First-principles data

According to OFR2, an In-for-Zr substitution in zirconium disilicide (C2/c, monoclinic) (1 in 10) has an electronic DOS in a window of about ±0.4 eV centered on the Fermi energy of 0.298 states/eV per atom.
At the r2SCAN level, AlCa2Cu4Zn3 (P-4m2, tetragonal) shows a lattice constant a of 3.987 angstrom and a unit-cell edge length c of 10.87 angstrom.
According to r²SCAN+rVV10, a Mn-for-Si substitution in ilmenite-type magnesium metasilicate (1 in 8) has a total magnetic moment per cell of 3 μ_B and a maximum local spin moment of 2.607 μ_B.
According to HSE06, the neutral Hf vacancy (site 2 of 3) in Hf5In3 (Cmmm, orthorhombic) (32-atom cell) has an electronic DOS in a window of about ±0.4 eV centered on the Fermi energy of 0.641 states/eV per atom.
According to r2SCAN, Pt substituting for Ru (site 4 of 4) in Ru7Ni3 (P-6m2) (14.3% Pt) has an electronic DOS in a window of about ±0.4 eV centered on the Fermi energy of 1.033 states/eV per atom, a near-E_F spin polarization of -30.23 %, a total magnetic moment per cell of 2.01 μ_B and a maximum local spin moment of 0.814 μ_B.
At the PBEsol level, a neutral Hg-on-Cd antisite (site 3 of 5) in Cd5Hg2Se7 (P1, triclinic) (28-atom cell, from the pure elements) shows a formation energy of 0.7 eV.
At the PET-MAD-S 1.6 (machine-learned potential) level, MgPt2SnSr (I-4m2, tetragonal) shows a stiffness matrix element C44 of 33.25 GPa, a Poisson's ratio (Hill) of 0.339, a v_L (polycrystal) of 3.643 km/s, a transverse sound velocity v_t of the polycrystalline aggregate of 1.798 km/s and a Debye temperature from elastic wave velocities of 213.6 K.
At the r2SCAN level, the (100) Mg4Sn3 surface (Immm, orthorhombic) (6.5 Å film) shows a surface energy of 0.6 J m-2.
According to PBEsol, the (001) surface of IrCo (I41/amd) (5.6 Å film) has a surface energy of 3.4 J m-2.
At the HSEsol level, Cd2Hg2Te5Zn (I-4m2, tetragonal) shows a calculated bandgap energy of 0.7 eV.
At the PBEsol level, the (10-10) Al3PdZr2 surface (P6_3/mmc, hexagonal) (9.2 Å film) shows a work function of 3.8 eV.
At the r2SCAN level, C2Ti2V (C2/m, monoclinic) shows a minimum nearest-neighbour distance of 1.977 angstrom.
According to HSE06, Sb substituting for Si in IrNiSi (F-43m) (1 in 8) has a ΔE_sub of 2.2 eV.
At the r²SCAN+SOC level, a Mo-for-Cr substitution (site 5 of 5) in Cr5N4Ta3 (P4mm, tetragonal) (20% Mo) (remark: doubtful) shows an electronic DOS in a window of about ±0.4 eV centered on the Fermi energy of 0.379 states/eV per atom, a total magnetic moment per cell of 4.733 μ_B, a maximum local spin moment of 3.159 μ_B and a largest single-atom μ_orb (magnitude) of 0.028 μ_B.
At the r2SCAN level, a Mo-for-Ga substitution in wurtzite gallium nitride (P6_3mc, hexagonal) (1 in 18) shows a ΔE_sub of 3.8 eV.
According to r2SCAN, the neutral La vacancy (site 1 of 3) in InLa3O3 (C2/m, monoclinic) (28-atom cell, from the pure elements) has a formation energy of 3.1 eV.